Simulation summary

According to r2SCAN+rVV10, 1T-PdTe2 (remark: doubtful) has a mean carrier speed at the Fermi energy of 6.377 10⁵ m/s.